First-principles data

## Ni2TaTeSe in Pnma
r²SCAN results
unscreened plasma frequency ω_p from the r²SCAN functional: 2.89 eV
ρ(300 K) for 8 nm × 8 nm wire from r2SCAN: 53.1 micro-ohm cm
electrical resistivity due to phonon scattering at 77 K, calculated with Ziman's formula and the r2SCAN functional: 13.38 micro-ohm cm
r2SCAN Drude scattering time τ at room temperature: 8.2 fs
phonon-limited (1/ρ)(dρ/dT) at room temperature from r2SCAN: 0.352 % per K
resistivity anisotropy ρ_max/ρ_min (r2SCAN): 48.62

## BeIBr in Pna2_1
HSE06+D3 results
frequency ω of the mode with the highest IR intensity at the HSE06 level: 430 cm⁻¹
band strength A of the most intense infrared absorption with the HSE06 hybrid functional: 475 km/mol per formula unit
HSE06 total integrated infrared absorption intensity per unit volume: 10.97 km/mol per Å³
HSE06 IR intensity ratio I_max/ΣI: 49 %
ω_max(Γ) in HSE06 without LO-TO splitting: 580 cm⁻¹

## K2Te2 in Pbam
HSE results
theoretical energy gap: 0.94 eV

## GaLiRb2F6 in Fm-3m
HSE results
theoretical smallest valence-to-conduction band separation at the same k-point: 8.81 eV

## O2NbF6 in Immm
r²SCAN+rVV10 results
E_form: -2.22 eV atom⁻¹

## Tl2Ag2TeS in P21/m, carriers: holes, per-atom: 0.1
r²SCAN results
SC transition temperature (r2SCAN, hole-doped, 0.1 h⁺/atom): 2.5 K
r2SCAN-based critical temperature for superconductivity in anisotropic theory under p-type doping of 0.1 holes per atom: 2.6 K
r2SCAN electron-phonon coupling constant λ at a doping of 0.1 holes per atom: 1.08
r2SCAN ω_ln for hole doping of 0.1 per atom: 2.7 meV

## Nb4ScTe4(100) slab in I4/m
r²SCAN+rVV10 results
vacuum work function: 4.23 eV

## CuMgS2 in R3m
r²SCAN results
net magnetization: 0.00 μB per atom

## NbAgO3 in R3c
MPB, on r²SCAN with the gap of HSE06 results
minimum center-to-center spacing of two waveguides at a wavelength of 633 nm: 746 nm

## Pd6FeGd(111) slab in Fm-3m
r²SCAN results
surface energy: 1.41 J/m2

## LiSb3Te2 in P-3m1
GGA-PBEsol results
density: 6.25 g/cm^3
energy relative to the most stable decomposition products: 67 meV atom⁻¹

## Tl2CuCdScTe4 in Cm
HSE results
theoretical smallest valence-to-conduction band separation at the same k-point: 1.47 eV

## GeSbTe in P-3m1
r²SCAN+rVV10, for the best-conducting or the mean polarisation results
remark: above a zero of ε1 at 0.31 eV that is too damped to count
energy ħω_pl of the lowest plasma resonance (highest-conductivity or mean polarisation): 16.15 eV

## Ni2ZnIn in Fm-3m
GGA-PBEsol results
net magnetization: 0.00 μB per atom

## WZr4Ge3 in P-31m
r²SCAN results
theoretical energy gap: 0.00 eV

## SmOBr in P4/nmm
HSE results
remark: 4f levels left out
theoretical energy gap: 5.59 eV

## AlBeKAs2 in I-4m2, temperature: 300
r²SCAN+rVV10 results
LTC in the direction of easiest heat flow at room temperature from the phonon Boltzmann equation at the r2SCAN level: 5.39 W m⁻¹ K⁻¹
isotopically pure average lattice thermal conductivity at room temperature (r2SCAN, BTE): 4.09 W m⁻¹ K⁻¹
4-phonon to total scattering rate ratio for heat-carrying modes (phonon BTE, r2SCAN, 300 K): 14.5 %
phonon mean free path at which the normalized cumulative κ_L reaches 0.5 (BTE with r2SCAN, T = 300 K): 19.1 nm
κ_L along a at room temperature (BTE, r2SCAN): 5.39 W m⁻¹ K⁻¹
b-axis lattice thermal conductivity at room temperature from the Boltzmann transport equation with r2SCAN: 5.39 W m⁻¹ K⁻¹

## Ca2AlTaN4 in I-4, (101) surface
r²SCAN results
remark: may be polar
surface energy: 1.46 J/m2

## Cu12Si3S8(111) slab in Fm-3m
r²SCAN results
surface energy: 0.30 J/m2

## Pt5P5HS5Cl2 in Pc
r²SCAN results
cell volume per atom: 20.8 Å3/atom

## Ti9AlMg2N12 in P-3m1
r²SCAN results
modulus of rigidity (G): 206 GPa
elastic modulus: 494 GPa

## zinc blende GaAs
r²SCAN results
theoretical smallest valence-to-conduction band separation at the same k-point: 0.96 eV
observed: band gap = 1.42 eV (sphalerite, 298 K)

## RbLaIn4I8 in P1
r²SCAN+rVV10 results
cell volume per atom: 39.5 Å3/atom

## ordered PdI1.5Br0.5 in P2_1
r²SCAN results
E_form: -0.31 eV atom⁻¹